Computed values

Task: estimate the PBEsol ΔSCF on r²SCAN+rVV10 geometries result for a surface In atom (bonded to 5 O; 1.5 Å below the adsorbate-free surface's top heavy atom) beside the adsorbed product of the step O-H* + GaEt3 → O-GaEt2* + C2H6 on OH-terminated bixbyite In<sub>2</sub>O<sub>3</sub>(111) with a bridging OH density of 3.4 nm⁻² (θ = 0.56 nm⁻²) (remark: its lab check passed, but had no case like this; the product may have lower forms).
Answer: core-level In 3d5/2 binding-energy shift (relative to the substrate's own line) 0.48 eV

Q: What does HSE06 ΔSCF on r²SCAN+rVV10 geometries give for an In atom (in C2H6In; bonded to 2 C, and to As of the surface) of the adsorbed product of the step InMe3 → InMe2* + Me* on bare (110) face of InAs (θ = 0.64 nm⁻²) (remark: its lab check passed, but had no case like this; the product may have lower forms)?
A: The core-level In 3d5/2 binding-energy shift (relative to the substrate's own line) is 0.63 eV.

Task: estimate the r²SCAN ΔSCF on r²SCAN+rVV10 geometries result for a surface In atom (bonded to 3 P, and to O of the adsorbate; 0.2 Å below the adsorbate-free surface's top heavy atom) beside the adsorbed product of the step H2O → OH* + H* (H2O dissociates at a bond to H) on bare (110) face of InP (θ = 0.68 nm⁻²) (remark: its lab check passed, but had no case like this; the product may have lower forms).
Answer: core-level In 3d5/2 binding-energy shift (relative to the substrate's own line) -0.34 eV, initial-state part of the In 3d5/2 shift (relative to the substrate's own line) -0.72 eV and final-state (screening) part of the In 3d5/2 shift (relative to the substrate's own line) 0.38 eV

Task: estimate the r²SCAN ΔSCF on r²SCAN+rVV10 geometries result for a surface In atom (bonded to 3 As, and to N of the adsorbate; 0.4 Å below the adsorbate-free surface's top heavy atom) beside intact adsorbed SiMe2(NMe2)2 on bare (110) face of In<sub>0.5</sub>Ga<sub>0.5</sub>As (θ = 0.69 nm⁻²) (remark: its lab check passed, but had no case like this; the alloy is an ordered stand-in).
Answer: core-level In 3d5/2 binding-energy shift (relative to the substrate's own line) 0.12 eV, initial-state part of the In 3d5/2 shift (relative to the substrate's own line) -0.06 eV and final-state (screening) part of the In 3d5/2 shift (relative to the substrate's own line) 0.18 eV

Q: What does PBEsol ΔSCF on r²SCAN+rVV10 geometries give for a surface In atom (bonded to 5 O; 3.8 Å below the adsorbate-free surface's top heavy atom) beside the adsorbed product of the step O-H* + O-AlCl2* → (O)2AlCl* + HCl (earlier: AlCl3 monomer binds at O-H and loses Cl as HCl) on amorphous InGaZnO4 with 6.9 OH per nm² (coverage 0.86 per nm²) (remark: its lab check passed, but had no case like this; one small patch, and a learned potential made the glass; the surface is metastable, as it has a lower form; the product may have lower forms)?
A: The core-level In 3d5/2 binding-energy shift (relative to the substrate's own line) is 0.19 eV.